Simulation summary

crystal, space group, case, method, remark, defect formation energy [eV]
Si, "P2221, no. 17", "neutral monovacancy (site 3 of 7), 72-atom supercell, elemental reference states", SevenNet-l3i5 (machine-learned potential), -, 2.21
YSc2GaN, P4/mmm, "neutral B interstitial, 30-atom cell, from the pure elements", LDA, doubtful: it includes the strain energy of another functional's geometry, 0.27
Ca2Pt3PdSi4, "C222, no. 21", "neutral Pt monovacancy (5-fold site), 30-atom supercell, elemental reference states", MACE-MPA-0 (machine-learned potential), -, 2.97
In2GaP2As, "Pm, no. 6", "neutral In monovacancy (site 1 of 4), 24-atom supercell, elemental reference states", r2SCAN, doubtful, 4.32
Sr2Zn3Al4Si, "P-4m2, no. 115", "neutral interstitial Si, 30-atom supercell, elemental reference states", r2SCAN+SOC, doubtful: it includes the strain energy of another functional's geometry, 2.84
NaBiHf2O6, "C2/m, no. 12", "neutral antisite Na on the Hf sublattice, 30-atom supercell, elemental reference states", HSE06, doubtful: it includes the strain energy of another functional's geometry, 8.37
ZrPtNi4, "F-43m, no. 216", "neutral Ni monovacancy, 24-atom supercell, elemental reference states", HSE06, doubtful: it includes the strain energy of another functional's geometry, -0.76
AgCuIn2Se2Te2, "C2, no. 5", "neutral interstitial Se, 32-atom supercell, elemental reference states", optB86b-vdW, doubtful: it includes the strain energy of another functional's geometry, 1.11